Simulation summary

## imiterite (Ag2HgS2), (010) surface plane, 7.9 Å thick
r2SCAN+SOC results
ionization potential: 5.49 eV

## K1 O3 Ru1 [P2_1/c], (010) surface plane, 8.2 Å thick
WC results
remark: doubtful
ionization potential: 3.76 eV

## Br1 Po1 Sc1 [Pmmn], atomically thin sheet, 2 ML
vdW-DF-cx results
ionization potential: 4.75 eV

## Cd1 Hg2 Te5 Zn2 [R3m], (010) surface plane, 6.7 Å thick
mBEEF results
ionization potential: 5.48 eV

## RbVO3 (rubidium metavanadate) [Pbcm], (010) surface plane, 22.6 Å thick
HSE results
ionization potential: 7.28 eV

## BaZnOS (barium zinc oxysulfide) [Pca2_1], (100) surface plane, 9.4 Å thick
vdW-DF3-opt1 results
ionization potential: 4.50 eV

## In1 Se3 Y1 [P2_1/m], (010) surface plane, 6.2 Å thick
HSE12 results
ionization potential: 5.83 eV

## stannite Cu2CdGeSe4 [I-42m], (100) surface, 11.5 Å film
GGA-PBEsol results
ionization potential: 5.63 eV

## Ca2 Cd1 O3 [Immm], (001) surface plane, 10.0 Å thick
HISS results
ionization potential: 4.53 eV

## As1 B4 N1 P2 [Cm], (010) surface plane, 6.1 Å thick
DFT-LDA results
ionization potential: 5.82 eV

## Cs1 Rb1 Se4 Y2 [P-6m2], (11-20) surface plane, 10.4 Å thick
GGA-PBEsol results
ionization potential: 4.15 eV

## ZrW2O8 (zirconium tungstate), atomically thin sheet
r²SCAN results
ionization potential: 9.32 eV

## In2Ga2BAs5 [Cm], (010) surface, 7.9 Å film
HSE results
ionization potential: 5.28 eV

## Cs2 I6 Po1 [Fm-3m], (111) surface plane, 20.3 Å thick
HSEsol results
ionization potential: 6.48 eV

## anticotunnite lithia, (001) surface plane, 14.6 Å thick
rev-vdW-DF2 results
ionization potential: 4.14 eV

## ordered In0.5Al0.5Se [R3m], (11-20) surface plane, 5.6 Å thick
r²SCAN results
ionization potential: 5.22 eV

## CaAuSb [P63mc], (10-10) surface, 8.1 Å film
SG4 results
ionization potential: 4.08 eV

## Bi1 Na3 O4 [P2/c], (110) surface plane, 8.5 Å thick
DFT-LDA results
remark: doubtful: the cell's symmetry or starting geometry may have kept it from a lower structure
ionization potential: 4.60 eV

## HgZn2S3 [P21], (110) surface, 11.4 Å film
DFT-LDA results
ionization potential: 5.98 eV

## Cl4 Na1 O1 Ta1 [C2/m], atomically thin sheet, 1-layer-thick film
MVS results
ionization potential: 8.57 eV

## SrUO4 [R-3m], (11-20) surface, 5.8 Å film
HISS results
ionization potential: 5.97 eV

## CdSnO3 (cadmium metastannate) [P2_1/m], (010) surface plane, 9.8 Å thick
SG4 results
ionization potential: 5.73 eV

## Al2 As1 In3 P4 [C2], (100) surface plane, 9.1 Å thick
HSE results
ionization potential: 4.86 eV

## S2 Se6 Sn3 Ti1 [Cm], atomically thin sheet, 2 ML
MS-B86bl results
remark: doubtful
ionization potential: 5.92 eV